indium arsenide (space group P4/nmm, tetragonal) by PBE+D3(BJ) → formation energy from the elements 0.0 eV atom⁻¹; vs measured: InAs (F-43m): formation enthalpy = -57.8 kJ/mol